Within r2SCAN0, LiYF4 (P4/nbm) is found to have a magnetic moment of 0.00 μB/atom.
Br$_{6}$CuInRb$_{2}$ (R3) was studied in r2SCAN+rVV10, where its magnetic moment equals 0.00 μB/atom.
Within r2SCAN+U, O$_{4}$TaTi (C2/m) is found to have a magnetic moment of 0.00 μB/atom.
Within r2SCAN+rVV10, Ag2 Cl5 K1 Rb2 (No. 71) is found to have a magnetic moment of 0.00 μB/atom.
Ba$_{2}$Ni$_{2}$O$_{5}$ (Amm2) was studied in r2SCAN+U, where its magnetic moment equals 0.00 μB/atom.
Within r2SCAN+rVV10, Ba$_{2}$P$_{2}$S$_{5}$Te (P-1) is found to have a magnetic moment of 0.00 μB/atom.
K6Ni5Mn6O23 (P1) was studied in r2SCAN+U (remark: the magnetic order is undecided), where its magnetic moment equals 0.25 μB/atom.
CFLaN$_{2}$ (Cmcm) was studied in HSE06, where its magnetic moment equals 0.00 μB/atom.
MnO$_{6}$SrTc$_{2}$ (R3) was studied in r2SCAN+U, where its magnetic moment equals 0.50 μB/atom.
PbInHfF7 (Cm) was studied in HSE06, where its magnetic moment equals 0.00 μB/atom.
Within r²SCAN, MgO$_{5}$Ta$_{3}$ (P-1) is found to have a magnetic moment of 0.00 μB/atom.
bismuth sodium titanate (Fm-3m) was studied in r²SCAN, where its magnetic moment equals 0.00 μB/atom.
Within PBE, OsPS (P2$_{1}$/c) is found to have a magnetic moment of 0.00 μB/atom.
AcH$_{5}$Pt (P2$_{1}$) was studied in r²SCAN, where its magnetic moment equals 0.00 μB/atom.
Within r2SCAN+U, LiO$_{2}$V (Cmc2$_{1}$) is found to have a magnetic moment of 0.00 μB/atom.
Within PBE, BHZr (Cmcm) is found to have a magnetic moment of 0.00 μB/atom.
Within r2SCAN+rVV10, B$_{2}$CdCrF$_{8}$ (P-1) is found to have a magnetic moment of 0.00 μB/atom.
As$_{2}$KSbZn$_{4}$ (R-3m) was studied in PBE, where its magnetic moment equals 0.00 μB/atom.
B$_{2}$BeCN$_{4}$ (I-4) was studied in PBE, where its magnetic moment equals 0.00 μB/atom.
clinopyroxene CaFeO$_{6}$Si$_{2}$ was studied in PBE, where its magnetic moment equals 0.00 μB/atom.
B32 sodium thallide was studied in PBEsol, where its magnetic moment equals 0.00 μB/atom.
Within r²SCAN, AsCsO$_{6}$Te (P6$_{3}$22) is found to have a magnetic moment of 0.00 μB/atom.
GeLiMn (P2$_{1}$/m) was studied in r²SCAN, where its magnetic moment equals 0.00 μB/atom.
Cr$_{2}$F$_{6}$KNa (P2$_{1}$) was studied in PBE, where its magnetic moment equals 0.80 μB/atom.
Within PBE, BaGeNi (Pnma) is found to have a magnetic moment of 0.00 μB/atom.
potassium aurate (Pmmm) was studied in r²SCAN, where its magnetic moment equals 0.00 μB/atom.
Ca$_{2}$LiZn (Fm-3m) was studied in r²SCAN, where its magnetic moment equals 0.00 μB/atom.
Li$_{5}$Mn$_{3}$Sb$_{4}$ (I-42m) was studied in r²SCAN, where its magnetic moment equals 1.17 μB/atom.
Within HSE06, cubic perovskite rubidium lead trichloride (Pm-3m) is found to have a magnetic moment of 0.00 μB/atom.
Br$_{3}$InMn (Pnma) was studied in r2SCAN+U, where its magnetic moment equals 0.00 μB/atom.
Within r2SCAN+rVV10, CrI$_{3}$Rb (P-1) is found to have a magnetic moment of 0.00 μB/atom.
AuBaPb (P-6m2) was studied in r²SCAN, where its magnetic moment equals 0.00 μB/atom.